{"formula": "Ti6AlSi", "sg": "P-6m2", "xc": "DFT (r2SCAN)", "volume [A^3/atom]": 16}